Calculated properties

## gaseous Ir(hfac)(CO)2, 10 Pa in 100 Pa of N2, hfac: hexafluoroacetylacetonate
unimolecular rate theory on PBE0-D3(BJ) results
remark: the same calculation in ωB97M-V missed its lab check on main-group rates
log10 of an upper bound on the total one-step unimolecular decomposition rate in s⁻¹ (100 °C): -22.5
log10 of an upper bound on the total one-step unimolecular decomposition rate in s⁻¹ (200 °C): -14.6
log10 of an upper bound on the total one-step unimolecular decomposition rate in s⁻¹ (300 °C): -9.0
log10 of an upper bound on the total one-step unimolecular decomposition rate in s⁻¹ (400 °C): -4.9
temperature at which an upper bound on the total one-step unimolecular decomposition rate reaches 0.01 s⁻¹: 495 °C

## ruthenium in #194, Nb substitutional (Nb_{Ru})
RPBE + defect scattering theory results
residual resistivity in the dilute limit (averaged over directions): 2.58 μΩ cm per at.%

## splitting of chemisorbed SiHF into adsorbed SiF and a hydrogen adatom on Si-terminated NiSi₂(111)
harmonic transition-state theory on optB88-vdW//rev-vdW-DF2 results
remark: the same calculation in rev-vdW-DF2 missed its lab check on barriers
log10 of the forward rate constant in s⁻¹ (200 °C): 8.4
log10 of the forward rate constant in s⁻¹ (300 °C): 9.2
log10 of the forward rate constant in s⁻¹ (400 °C): 9.8
log10 of the backward rate constant in s⁻¹ (300 °C, per site at unit coverages): 9.8

## amorphous Si₃N₄ with surface densities of 4.3 NH₂ and 4.3 NH per nm², reaction N-H* + HfCl4 → N-HfCl3* + HCl at a full inhibitor layer of trichloro(propyl)silane (bound by Si(nPr)Cl3 + H* → SiC3H7Cl2* + HCl; 2.6 per nm²), 1.16 nm² supercell, gas pressure 10 Pa
transition-state theory on r²SCAN+rVV10 results
remark: not checked against measurements; an unconfirmed saddle; its edge-sharing tetrahedra may be unusually reactive; one patch of a glass that a learned potential made; the slab has a lower form; with estimated vibrations
Arrhenius activation energy of the reaction from the adsorbed state (250 °C): 2.04 eV
log10 of the prefactor of the reaction from the adsorbed state in s⁻¹ (250 °C): 13.1
log10 of the rate constant of the reaction from the adsorbed state in s⁻¹ (250 °C): -6.5
log10 of the reverse rate constant in s⁻¹ (250 °C): 4.0
log10 of the reaction probability per collision (250 °C): -19.0

## chlorine-terminated m-HfO₂(1̄11) with a Cl surface density of 9.2 nm⁻², reaction Hf* + 4 Cl* + 2 CH3OH(g) → Hf vacancy + HfCl2(OCH3)2(g) + 2 HCl(g) at a top Hf atom (originally bonded to 4 O and 3 Cl), in-plane supercell area: 1.31 nm2
ωB97M-V//r²SCAN+rVV10 results
remark: r2SCAN+rVV10 missed its lab check on which materials etch; includes the strain of a crowded layer; may include a rearrangement of the surface
overall reaction energy per atom removed: 1.97 eV

## decomposition of adsorbed BH₂N(C(CH₃)(NCH(CH₃)₂))(CH(CH₃)₂) to adsorbed BHN(C(CH₃)(NCH(CH₃)₂))(CH(CH₃)₂) and adsorbed H on Co(0001)
r²SCAN+rVV10//rev-vdW-DF2 results
remark: not checked against measurements; its magnetic state may differ from rev-vdW-DF2's
reaction energy (each species adsorbed separately): 0.02 eV

## otherwise H-terminated Si(001)-(2×1), reaction C2H5* → H* + C2H4(g) (β-hydride elimination; the group's β H atom goes to the Si atom that bore the alkyl) at the two atoms of one dimer (Si-C2H5 and Si-H), 2.36 nm² simulation cell
r²SCAN+rVV10 results
H-Si distance at the transition state (a bond that the reaction forms): 1.60 Å
C-H distance at the transition state (a bond that the reaction breaks): 1.89 Å
Si-C distance at the transition state (a bond that the reaction breaks, shorter of two): 2.23 Å
Si-C distance at the transition state (a bond that the reaction breaks, longer of two): 2.39 Å
lower bound on the transition state's imaginary frequency: 484 cm-1

## pristine rhodium (111) substrate, surface Rh atom (bonded to 9 Rh, and to Cl of the adsorbate; 0.1 Å above the adsorbate-free surface's top heavy atom; one of 3 alike) beside intact adsorbed BCl3, surface coverage 1.01 nm⁻²
r²SCAN+rVV10 results
remark: at best metastable, as a reacted form is lower
shortest bond length Rh-Rh: 2.67 Å
longest bond length Rh-Rh: 2.74 Å
bond length Rh-Cl (to the adsorbate): 2.54 Å

## elementary step Ir(CH₂CHCH₂)₂* + * → Ir(CH₂CHCH₂)* + CH₂CHCH₂* on Ir(211)
r²SCAN+rVV10//rev-vdW-DF2 results
remark: the same calculation in rev-vdW-DF2 missed its lab check
activation barrier from the adsorbed reactant: 0.17 eV

## Ti-adatom defect on free-standing monolayer SnS in the puckered phase
r²SCAN+rVV10 results
remark: the same atoms are lower as another defect; an unsure charge correction; such values missed their lab check
transition level above valence band (+2/+1): 0.58 eV
transition level below conduction band (+2/+1): 1.29 eV
transition level relative to the vacuum level (+2/+1): -4.37 eV

## aqueous [CoCl₄(H₂O)₂]⁻ ion, oct., spin mult. 1
B3LYP-D4/C-PCM with 12 explicit outer waters results
remark: a closed shell was kept, though an open one is lower
mean bond length from Co to Cl: 2.290 Å
mean bond length from Co to water: 1.966 Å
number of hydrogen bonds donated to the outer waters: 4
number of hydrogen bonds accepted from the outer waters: 7

## a-InGaZnO₄ (cooling rate 3 K/ps), Zn atom (neighbours O at 1.99, 1.99 and 2.02 Å; H at 1.73 Å; nearest metal Ga at 3.08 Å; 1.73 Å from the defect) at interstitial H (charge -1; as H on metal; nearest metals Zn at 1.7 Å, Ga at 1.8 Å, Ga at 3.0 Å, Zn at 3.3 Å and Ga at 3.3 Å)
LAK ΔSCF on r²SCAN geometries results
remark: not checked against measurements; a learned potential made the glass; usually not the lowest form at this charge; includes a lasting rearrangement of the glass; without the cell's charged background, about 0.2 eV higher per unit of positive charge
core-level Zn 2p binding-energy shift (relative to its element's mean in the defect-free film): -0.26 eV